DFT results

compound, system, method, remark, result
the reaction HCOOH* → HCOO* + H* on Ru(10-15), -, harmonic transition-state theory on r2SCAN+rVV10//rev-vdW-DF2, the same calculation in rev-vdW-DF2 missed its lab check on barriers, "log10 of the forward rate constant in s⁻¹ (200 °C) 9.5; log10 of the forward rate constant in s⁻¹ (300 °C) 10.3; log10 of the forward rate constant in s⁻¹ (400 °C) 10.9; log10 of the backward rate constant in s⁻¹ (300 °C, per site at unit coverages) -2.3; log10 of the reaction probability per collision from the gas (300 °C) 0.0"
SiH* → H* + Si* on Br-precovered Mo(110) (6.2 Br/nm²), lateral cell area: 1.12 nm², harmonic transition-state theory on r2SCAN+rVV10//rev-vdW-DF2, the same calculation in rev-vdW-DF2 missed its lab check on clean surfaces' barriers, "log10 of the forward rate constant in s⁻¹ (200 °C) 7.8; log10 of the forward rate constant in s⁻¹ (300 °C) 8.8; log10 of the forward rate constant in s⁻¹ (400 °C) 9.5; log10 of the backward rate constant in s⁻¹ (300 °C, per site at unit coverages) 7.8"